Computed values

crystal; space group; system; functional; remark; result
Si; Fd-3m; interstitial Mo at the Frank partial of vacancy type, Burgers vector 1/3⟨111⟩, line along ⟨110⟩, fault plane (111), core structure: 5/7 ring, with every atom fourfold, one defect per 15.4 Å of line; r2SCAN; -; "distance from Mo to its nearest atom (in the bulk, charge 0) 2.44 Å; Löwdin charge of Mo (in the bulk, charge 0) 0.10 e; relaxation volume (in the bulk, charge 0) 3.0 Å³"
(0001)-oriented β-Si3N4 with surface concentrations of 6.0 × 10¹⁴ NH2/cm² and 6.0 × 10¹⁴ NH/cm²; -; "surface N atom (bonded to H and Si, and to Si of the adsorbate; donating an H bond to N; level with the adsorbate-free surface's top heavy atom) beside the adsorbed product of the step N-SiH(NMe2)2* + N2H4 → N-SiH(NMe2)(NHNH2)* + HNMe2 (earlier: SiH(NMe2)3 binds at N-H and loses NMe2 as HNMe2), θ = 0.67 nm⁻²"; r2SCAN+rVV10; the product may have lower forms; "bond length N-H 1.02 Å; bond length N-Si 1.72 Å; bond length N-Si (to the adsorbate) 1.70 Å; hydrogen-bond length from H to its acceptor (donated to N) 2.00 Å"
Ti-doped Σ11 (332)[1-10] symmetric tilt grain boundary in fcc Al; -; one segregated atom for every 1.12 nm² of boundary; PBEsol; "the same calculation in r2SCAN missed its lab check; may depend on the cell's size"; segregation energy from a substitutional site in bulk Al (negative if bound) (most stable site) -0.05 eV
regular O atom near the interface of amorphous SiO2 on rutile SnO2(101); -; 0.3 Å into the rutile SnO2 from interface 1, total charge +1, reaction: O-H → H on another O, sought towards the channel's middle; HSE06; "one path at one site in one model; not checked against measurements"; reverse barrier 1.19 eV
InP; F-43m; Te_P at the In core of the 90° Shockley partial dislocation, Burgers vector 1/6⟨112⟩, line along ⟨110⟩, glide plane (111), core structure: glide set, with the double-period reconstruction, one defect per 16.7 Å of line; dielectric-dependent r2SCAN hybrid on r2SCAN geometries; "the same calculation in r2SCAN missed its lab check in Si; includes the potential of a charged line, which depends on the cell"; binding energy to the dislocation (positive if they attract, charge +1) 0.57 eV
β-Ga2O3; -; Mg-C pair (MgGa–CO), charge +2, spin 1/2, on the O site with 3 Ga at a mean 1.91 Å and the Ga site with 6 O at a mean 2.00 Å, about C1 symmetry, nucleus: Ga with 5 O at 1.88 to 2.05 Å, 2.49 Å from the atom with the most spin; HSE06; the isotropic part lacks core polarization; "isotropic ⁶⁹Ga hyperfine coupling a -35.3 MHz; axial ⁶⁹Ga hyperfine coupling b (A∥ = a + 2b) 6.70 MHz"
bismuth diffusion along the Σ5 (310)[001] symmetric tilt grain boundary in fcc rhodium; -; -; r2SCAN; this method missed its lab check; "energy of the substitutional Bi above the most stable state of Bi there 0.00 eV; energy of the pair of substitutional Bi and a vacancy on Rh sites above the most stable state of Bi there 0.46 eV; energy of the Bi interstitial or interstitialcy above the most stable state of Bi there 0.96 eV"
wurtzite AlN; P63mc; S on N's site next to a vacancy of Al, net spin 2 μB at charge 0 and 1 μB at charge -1, in a metastable form at charge -1; HISS; this method missed its lab check; "transition level above valence band (0/-1) 2.57 eV; transition level below conduction band (0/-1) 4.05 eV"